Crystal & Symmetry & Method & Calculated band gap [eV] \\
\hline
orthorhombic Rb2Cu2SSe & Amm2, No. 38 & HSE06 & 2.70 \\